DFT results

We ran r2SCAN+rVV10 on P6/mmm LaCu2(10-11) on top of F-43m ZnSe(110) and found that its minimum distance across the interface d_min is 2.39 Å and its interface dipole barrier is -1.41 eV.
We ran r2SCAN+rVV10 on Fm-3m VN(100) on P-6m2 InSe(0001) and found that its minimum distance across the interface d_min is 2.96 Å and its interface dipole barrier is -0.47 eV.
When P42/mnm RuO2(100) on Fm-3m HfO2(111) is calculated with r2SCAN+rVV10, the minimum distance across the interface d_min is 1.89 Å and the interface dipole barrier is 0.03 eV.
We ran r2SCAN+rVV10 on Pnma Pt2Ge3(001) on top of R-3m LaCuO2(01-12) and found that its minimum distance across the interface d_min is 1.89 Å and its interface dipole barrier is 1.60 eV.
We ran r2SCAN+rVV10 on I4/mmm TiH2(112) on top of R3c LiTaO3(11-20) and found that its minimum distance across the interface d_min is 1.88 Å and its interface dipole barrier is -0.29 eV.
When Fm-3m NbC(100) on top of P-4m2 AlInP2(112) [zincblende (110)] is calculated with r2SCAN+rVV10, the minimum distance across the interface d_min is 2.22 Å and the interface dipole barrier is -1.05 eV.
We ran r2SCAN+rVV10 on Pm-3m TiRu(110) on R-3 ZnPdF6(01-12) and found that its minimum distance across the interface d_min is 1.96 Å and its interface dipole barrier is -3.21 eV.
We ran r2SCAN+rVV10 on R-3m PtCoO2(01-12) on I4/mmm Sr2ZnN2(110) and found that its minimum distance across the interface d_min is 2.04 Å and its interface dipole barrier is 1.99 eV.
When Pnma NiGe(011) on top of P21/c HfO2(10-1) is calculated with r2SCAN+rVV10, the minimum distance across the interface d_min is 1.83 Å and the interface dipole barrier is 0.91 eV.
We ran r2SCAN+rVV10 on Pm-3m AuZn(111) on top of P63/mmc MoSe2(0001) and found that its minimum distance across the interface d_min is 2.74 Å and its interface dipole barrier is 0.07 eV.
We ran r2SCAN+rVV10 on Pnnm Zr2Se(010) on top of I4/mcm KN3(100) and found that its minimum distance across the interface d_min is 1.99 Å and its interface dipole barrier is 1.45 eV.
When R-3m Y2C(10-14) on top of P-43m Cu3VS4(100) is calculated with r2SCAN+rVV10, the minimum distance across the interface d_min is 2.81 Å and the interface dipole barrier is -2.03 eV.
When Im-3m Ta(110) on I4mm Pb2ZrTiO6(110) [perovskite (100)] is calculated with r2SCAN+rVV10, the minimum distance across the interface d_min is 2.04 Å and the interface dipole barrier is 1.91 eV.
We ran r2SCAN+rVV10 on Pm-3m LaSn3(110) on I-42d CdGeAs2(110) and found that its minimum distance across the interface d_min is 2.79 Å and its interface dipole barrier is -1.45 eV.
We ran r2SCAN+rVV10 on I4/mmm NbGa3(001) on top of I-42m Cu2ZnGeS4(001) and found that its minimum distance across the interface d_min is 2.50 Å and its interface dipole barrier is 0.49 eV.
When P63/mmc Lu(10-10) on top of Pnma SrSnO3(010) is calculated with r2SCAN+rVV10, the minimum distance across the interface d_min is 2.03 Å and the interface dipole barrier is 2.43 eV.
We ran r2SCAN+rVV10 on Imm2 Cu2SnTe3(010) on top of Pnma YAlO3(001) and found that its minimum distance across the interface d_min is 2.00 Å and its interface dipole barrier is 0.24 eV.
When P4/mmm CoPt(001) on top of P63mc InN(11-20) is calculated with r2SCAN+rVV10, the minimum distance across the interface d_min is 1.86 Å and the interface dipole barrier is -0.11 eV.
We ran r2SCAN+rVV10 on R-3m Ti8C5(0001) on top of Fm-3m BaS(100) and found that its minimum distance across the interface d_min is 2.48 Å and its interface dipole barrier is 2.79 eV.
We ran r2SCAN+rVV10 on Pnnm NiSb2(010) on top of I41/amd SrCu2O2(100) and found that its minimum distance across the interface d_min is 2.19 Å and its interface dipole barrier is 1.32 eV.
When P-3m1 Sc2C(01-11) on top of I4/mmm Pr2O2Te(102) is calculated with r2SCAN+rVV10, the minimum distance across the interface d_min is 2.01 Å and the interface dipole barrier is 1.08 eV.
We ran r2SCAN+rVV10 on R-3m Bi(01-12) on top of I41/a CaZnF4(101) and found that its minimum distance across the interface d_min is 2.63 Å and its interface dipole barrier is -0.96 eV.
When P213 CoSi(100) on top of P4/nmm SrTiN2(001) is calculated with r2SCAN+rVV10, the minimum distance across the interface d_min is 1.77 Å and the interface dipole barrier is 2.62 eV.
We ran r2SCAN+rVV10 on Fm-3m Al(111) on top of I4/mmm Ba2HfS4(001) and found that its minimum distance across the interface d_min is 2.36 Å and its interface dipole barrier is 1.35 eV.